We ran LAK on r2SCAN geometries on an O atom (bonded to 1 In, 1 Ga and 1 Zn; 2.94 Å from the defect) at an O vacancy holding one H (charge +1; as H on metal; the missing O was bonded to 2 In, 1 Ga and 1 Zn; nearest metals Ga at 1.7 Å, In at 2.4 Å, Zn at 2.6 Å, In at 2.8 Å and Zn at 3.2 Å) in amorphous InGaZnO4 (remark: such values missed their lab check; a learned potential made the glass) and found that its ¹⁷O quadrupole coupling C_Q (eQV_zz/h) is 5.37 MHz.